First-principles data

According to DFT (PBE), PtNiSi₂ in Pmc2₁ has a longest Ni bond length in the first coordination shell of 2.889 Å.
At the DFT-LDA level, a sheet of SnGeS2Se2 shows a calculated smallest valence-to-conduction band gap at the same k-point of 0.423 eV.
At the DFT (PBEsol) level, Sr2ZrSnO6 in P4/m (+2% biaxial strain in the (001) plane) shows a lattice parameter a of 5.815 Å, a c-axis length of 4.100 Å, a D_calc of 5.764 g/cm^3, a mean nearest-neighbor separation of 2.183 Å, a minimum first-shell distance around Sn of 2.050 Å and a longest Sn bond length in the first coordination shell of 2.080 Å.
According to MACE-MPA-0 (machine-learned potential), NdAu₂Sn₂ in I4/mmm has an E_form of -0.48 eV per atom.